First-principles data

a-InGaZnO4 model prepared by cooling at 270 K/ps, mean spectrum of 8 random O atoms, defect-free, melt-quenched sample 8, broadened by 1 eV, energy scale aligned to the experimental peak of ZnO by LAK with a full core hole on r²SCAN geometries (remark: such values missed their lab check; a learned potential made the glass) → X-ray absorption onset E_onset at the O K edge (0.25 Mb criterion) 531.73 eV, center of gravity of the O K-edge absorption from 528 to 548 eV 538.31 eV, 1st peak energy in O K-XANES (of 2 peaks) 533.6 eV, hν at the 2nd of 2 O K-edge absorption maxima 537.8 eV